Simulation summary

Calculations on O-deficient site (V_O) with added F close to the a-Al₂O₃/a-InGaZn₄O₇ interface (0.2 Å into the amorphous InGaZn4O7 from interface 2) with r2SCAN (remark: one site in one model; a lower structure may be missing; includes a wider rearrangement of the stack; not checked against measurements) yield a ΔE_pass relative to F₂ molecules, E_F at mid-gap of a-InGaZn₄O₇ (negative = exothermic) of -4.48 eV and a ΔE_pass for HF → passivated defect + 1/2 H₂, E_F at midgap of a-InGaZn₄O₇ (negative = exothermic) of -1.66 eV.

With r2SCAN, we obtain for an O vacancy with added 2 F near the interface of SiO2 on Si(001) (model 2) (0.2 Å into the amorphous SiO2 from interface 1) (remark: one site in one model; not checked against measurements) a passivation reaction energy referenced to molecular F₂ (E_F at Si mid-gap, negative = exothermic) of -8.91 eV and a passivation reaction energy (negative if exothermic) from 2 HF, releasing H2 (Fermi level at mid-gap of Si) of -3.28 eV.

With HISS, we obtain for a Si dangling bond (backed by two N and one O) with added F near the interface of Si4O5N2 on Si(001) (4.1 Å into the amorphous Si4O5N2 from interface 1) (remark: one site in one model; the site was built around H, so may be tight; a lower structure may be missing; not checked against measurements) a passivation reaction energy referenced to molecular F₂ (E_F at Si mid-gap, negative = exothermic) of -4.95 eV and an E(products) − E(reactants) for passivation by HF yielding 1/2 H₂, with ε_F at silicon midgap of -1.91 eV.

Calculations on O vacancy with added F near the amorphous SiO₂/amorphous InGaZnO₄ interface (model 2) (0.4 Å into the amorphous SiO2 from interface 1) with r2SCAN (remark: one site in one model; includes a wider rearrangement of the stack; not checked against measurements) yield a ΔE_pass relative to F₂ molecules, E_F at mid-gap of a-InGaZnO₄ (negative = exothermic) of -5.92 eV and a ΔE_pass for HF → passivated defect + 1/2 H₂, E_F at midgap of a-InGaZnO₄ (negative = exothermic) of -3.10 eV.

With r2SCAN, we obtain for Al replacing Ga, plus added F, near the interface of an amorphous Al₂O₃ layer on amorphous InGaZnO₄ (2.2 Å into the amorphous InGaZnO4 from interface 1) (remark: one site in one model; an unsure charge correction; not checked against measurements) a ΔE_pass relative to F₂ molecules, E_F at mid-gap of a-InGaZnO₄ (negative = exothermic) of -2.39 eV and a ΔE_pass for HF → passivated defect + 1/2 H₂, E_F at midgap of a-InGaZnO₄ (negative = exothermic) of 0.43 eV.

With r2SCAN, we obtain for O vacancy with 2 added F atoms near the amorphous HfO₂/amorphous InGaZn₄O₇ interface (0.6 Å into the amorphous InGaZn4O7 from interface 1) (remark: one site in one model; a nearby site is lower; a lower state of another sort isn't counted; includes a wider rearrangement of the stack; a lower structure may be missing; not checked against measurements) a ΔE_pass relative to F₂ molecules, E_F at mid-gap of a-InGaZn₄O₇ (negative = exothermic) of -6.28 eV and a passivation reaction energy (negative if exothermic) from 2 HF, releasing H₂, Fermi level at mid-gap of amorphous InGaZn₄O₇ of -0.65 eV.

With r2SCAN, we obtain for V_O + F near the interface of a-Al₂O₃ on bixbyite In₂O₃(001) (2.4 Å into the bixbyite In2O3 from interface 1) (remark: one site in one model; not checked against measurements) an energy change on passivation, with atoms drawn from or returned to molecular F₂ and the Fermi energy at the bandgap center of bixbyite-phase In₂O₃ (negative if energy is released) of -4.00 eV and a passivation reaction energy (negative if exothermic) from HF, releasing 1/2 H2 (Fermi level at mid-gap of bixbyite In2O3) of -1.19 eV.

With r2SCAN, we obtain for a near-interface Si dangling bond (three Si–C back bonds) in SiO₂/4H-SiC(11̄00) after F addition (0.3 Å into the 4H-SiC from interface 1) (remark: one site in one model; the site was built around H, so may be tight; a lower structure may be missing; not checked against measurements) a ΔE_pass (molecular F₂ reference, E_F at 4H-SiC midgap, negative if exothermic) of -5.71 eV and a passivation reaction energy (negative if exothermic) from HF, releasing 1/2 H2 (Fermi level at mid-gap of 4H-SiC) of -2.89 eV.

With HSE06, we obtain for O vacancy with 2 added F atoms near the amorphous HfO₂/amorphous InGa₃Zn₂O₈ interface (1.4 Å into the amorphous InGa3Zn2O8 from interface 1) (remark: one site in one model; includes a wider rearrangement of the stack; a lower structure may be missing; not checked against measurements) a ΔE_pass relative to F₂ molecules, E_F at mid-gap of a-InGa₃Zn₂O₈ (negative = exothermic) of -3.45 eV and a passivation reaction energy (negative if exothermic) from 2 HF, releasing H₂, Fermi level at mid-gap of amorphous InGa₃Zn₂O₈ of 2.36 eV.

Calculations on an O vacancy with added F near the interface of amorphous HfO2 on amorphous In2O3 (5.4 Å into the amorphous HfO2 from interface 1) with r2SCAN (remark: one site in one model; a nearby site is lower; a lower state of another sort isn't counted; a lower structure may be missing; not checked against measurements) yield a ΔE_pass relative to F₂ molecules, E_F at mid-gap of a-In₂O₃ (negative = exothermic) of -4.15 eV and a ΔE_pass for HF → passivated defect + 1/2 H₂, E_F at midgap of a-In₂O₃ (negative = exothermic) of -1.33 eV.

With HSE06, we obtain for O-deficient site (V_O) with added F close to the a-HfO₂/a-In₃GaZn₂O₈ interface (0.1 Å into the amorphous HfO2 from interface 1) (remark: one site in one model; a lower structure may be missing; not checked against measurements) a ΔE_pass relative to F₂ molecules, E_F at mid-gap of a-In₃GaZn₂O₈ (negative = exothermic) of -2.51 eV and a ΔE_pass for HF → passivated defect + 1/2 H₂, E_F at midgap of a-In₃GaZn₂O₈ (negative = exothermic) of 0.39 eV.